First-principles data

hexagonal Li₂NaAs in P6₃/mmc, #194 by GGA-PBE -> theoretical density 2.36 g cm⁻³, formation energy ΔE_cp relative to the most competing phases 87 meV/atom, cohesive energy 2.35 eV/atom